DFT results

perovskite SrHfO3 with 1 Mg for Hf and 2 Nb for Hf in 8 formula units, lowest arrangement found, stress-free, space group P-1, pseudocubic axes a ≤ b ≤ c | PBEsol (remark: the same calculation in r2SCAN+rVV10 missed its lab check) | soft-mode frequency ωs in the a direction: 88 cm⁻¹ | soft phonon frequency for polarization along b: 80 cm⁻¹ | frequency of the c-polarised soft phonon: 153 cm⁻¹ | fractional soft-mode contribution to ε_ion along a: 0.11 | proportion of the ionic dielectric response along b arising from the soft phonon: 0.11 | soft-mode dielectric strength normalised to the sum over all polar phonons (E ∥ c): 0.26
a (110) superlattice of rutile TiO2 and SiO2, 1 and 1 cation planes in turn, stress-free, space group Pmm2, the ideal rutile cell's axes a ≤ b | r²SCAN+rVV10 (remark: this method missed its lab check; the cell is polar, so this may be a frozen ferroelectric's response; undoped rutile TiO2 comes out much too soft) | soft-mode frequency ωs in the a direction: 205 cm⁻¹ | soft phonon frequency for polarization along b: 205 cm⁻¹ | frequency of the c-polarised soft phonon: 120 cm⁻¹ | fractional soft-mode contribution to ε_ion along a: 0.49 | proportion of the ionic dielectric response along b arising from the soft phonon: 0.49 | soft-mode dielectric strength normalised to the sum over all polar phonons (E ∥ c): 0.37
perovskite SrZrO3 with 6 Ca for Sr in 8 formula units, one quasi-random cell, stress-free, space group P21/m, pseudocubic axes a ≤ b ≤ c | r²SCAN+rVV10 (remark: this method missed its lab check) | soft-mode frequency ωs in the a direction: 100 cm⁻¹ | soft phonon frequency for polarization along b: 109 cm⁻¹ | frequency of the c-polarised soft phonon: 194 cm⁻¹ | fractional soft-mode contribution to ε_ion along a: 0.48 | proportion of the ionic dielectric response along b arising from the soft phonon: 0.14 | soft-mode dielectric strength normalised to the sum over all polar phonons (E ∥ c): 0.14
perovskite SrTiO3 with 1 La for Sr and 1 Al for Ti in 4 formula units, lowest arrangement found, (001) film clamped to the lattice of LaNiO3, space group P2, pseudocubic axes a ≤ b | r²SCAN+rVV10 (remark: this method missed its lab check; for one orientation of the dopants; r2SCAN+rVV10 missed a lab check of how strain shifts anatase's soft mode; omits the quantum motion that keeps real SrTiO3 non-polar) | soft-mode frequency ωs in the a direction: 103 cm⁻¹ | soft phonon frequency for polarization along b: 114 cm⁻¹ | frequency of the c-polarised soft phonon: 148 cm⁻¹ | fractional soft-mode contribution to ε_ion along a: 0.13 | proportion of the ionic dielectric response along b arising from the soft phonon: 0.15 | soft-mode dielectric strength normalised to the sum over all polar phonons (E ∥ c): 0.62
perovskite cell of 8 CaTiO3 units with 2 of its titanium atoms replaced by zirconium, one quasi-random cell, stress-free, space group P21, pseudocubic axes a ≤ b ≤ c | LDA (remark: the same calculation in r2SCAN+rVV10 missed its lab check; functionals give different space groups) | soft-mode frequency ωs in the a direction: 70 cm⁻¹ | soft phonon frequency for polarization along b: 130 cm⁻¹ | frequency of the c-polarised soft phonon: 98 cm⁻¹ | fractional soft-mode contribution to ε_ion along a: 0.80 | proportion of the ionic dielectric response along b arising from the soft phonon: 0.29 | soft-mode dielectric strength normalised to the sum over all polar phonons (E ∥ c): 0.45
RP Ba4Sn3O10, stress-free, space group I4/mmm, the ideal Ruddlesden-Popper cell's axes a ≤ b | PBEsol (remark: the same calculation in r2SCAN+rVV10 missed its lab check) | soft-mode frequency ωs in the a direction: 120 cm⁻¹ | soft phonon frequency for polarization along b: 120 cm⁻¹ | frequency of the c-polarised soft phonon: 134 cm⁻¹ | fractional soft-mode contribution to ε_ion along a: 0.23 | proportion of the ionic dielectric response along b arising from the soft phonon: 0.23 | soft-mode dielectric strength normalised to the sum over all polar phonons (E ∥ c): 0.44
Sn-doped rutile TiO2 (1 Sn replacing Ti in 8 formula units), (101) film clamped to the lattice of IrO2, space group P-1, the ideal rutile cell's axes | PBEsol (remark: the same calculation in r2SCAN+rVV10 missed its lab check; for one orientation of the dopants; r2SCAN+rVV10 missed a lab check of how strain shifts anatase's soft mode; undoped rutile TiO2 comes out much too soft) | soft-mode frequency ωs in the a direction: 44 cm⁻¹ | soft phonon frequency for polarization along b: 44 cm⁻¹ | frequency of the c-polarised soft phonon: 79 cm⁻¹ | fractional soft-mode contribution to ε_ion along a: 0.61 | proportion of the ionic dielectric response along b arising from the soft phonon: 0.43 | soft-mode dielectric strength normalised to the sum over all polar phonons (E ∥ c): 0.64
Sr2TiO4:Hf (Ruddlesden-Popper structure, 2 Hf in place of Ti per 4 f.u.), lowest arrangement found, stress-free, space group P21/c, the ideal Ruddlesden-Popper cell's axes a ≤ b | PBEsol (remark: the same calculation in r2SCAN+rVV10 missed its lab check) | soft-mode frequency ωs in the a direction: 137 cm⁻¹ | soft phonon frequency for polarization along b: 137 cm⁻¹ | frequency of the c-polarised soft phonon: 334 cm⁻¹ | fractional soft-mode contribution to ε_ion along a: 0.17 | proportion of the ionic dielectric response along b arising from the soft phonon: 0.17 | soft-mode dielectric strength normalised to the sum over all polar phonons (E ∥ c): 0.52
Ruddlesden-Popper Sr4Ti3O10, (001) film clamped to the lattice of SrMoO3, space group Aea2, the ideal Ruddlesden-Popper cell's axes a ≤ b | PBEsol (remark: the same calculation in r2SCAN+rVV10 missed its lab check; the cell is polar, so this may be a frozen ferroelectric's response; r2SCAN+rVV10 missed a lab check of how strain shifts anatase's soft mode) | soft-mode frequency ωs in the a direction: 115 cm⁻¹ | soft phonon frequency for polarization along b: 115 cm⁻¹ | frequency of the c-polarised soft phonon: 173 cm⁻¹ | fractional soft-mode contribution to ε_ion along a: 0.12 | proportion of the ionic dielectric response along b arising from the soft phonon: 0.12 | soft-mode dielectric strength normalised to the sum over all polar phonons (E ∥ c): 0.28
rutile cell of 8 TiO2 formula units with 2 Ti replaced with Al and 1 O atom removed, lowest arrangement found, (100) film at +2% biaxial strain, space group P1, the ideal rutile cell's axes | LDA (remark: the same calculation in r2SCAN+rVV10 missed its lab check; r2SCAN+rVV10 missed a lab check of how strain shifts anatase's soft mode; undoped rutile TiO2 comes out much too soft) | soft-mode frequency ωs in the a direction: 269 cm⁻¹ | soft phonon frequency for polarization along b: 269 cm⁻¹ | frequency of the c-polarised soft phonon: 124 cm⁻¹ | fractional soft-mode contribution to ε_ion along a: 0.14 | proportion of the ionic dielectric response along b arising from the soft phonon: 0.20 | soft-mode dielectric strength normalised to the sum over all polar phonons (E ∥ c): 0.58
rs-MgO (16-f.u. supercell, 1 Mg replaced with Be), stress-free, space group R3m, pseudocubic axes a ≤ b ≤ c | r²SCAN+rVV10 (remark: this method missed its lab check) | soft-mode frequency ωs in the a direction: 414 cm⁻¹ | soft phonon frequency for polarization along b: 414 cm⁻¹ | frequency of the c-polarised soft phonon: 414 cm⁻¹ | fractional soft-mode contribution to ε_ion along a: 0.26 | proportion of the ionic dielectric response along b arising from the soft phonon: 0.26 | soft-mode dielectric strength normalised to the sum over all polar phonons (E ∥ c): 0.26
anatase-type TiO2 with Ti-site co-doping by 2 Al and 1 Mo per 16 formula units, lowest arrangement found, stress-free, space group P-4m2, the ideal anatase cell's axes a ≤ b | LDA (remark: the same calculation in r2SCAN+rVV10 missed its lab check) | soft-mode frequency ωs in the a direction: 210 cm⁻¹ | soft phonon frequency for polarization along b: 210 cm⁻¹ | frequency of the c-polarised soft phonon: 259 cm⁻¹ | fractional soft-mode contribution to ε_ion along a: 0.12 | proportion of the ionic dielectric response along b arising from the soft phonon: 0.12 | soft-mode dielectric strength normalised to the sum over all polar phonons (E ∥ c): 0.10